tetragonal Hf4N5 (#87) / mBEEF / theoretical band gap E_g 0.00 eV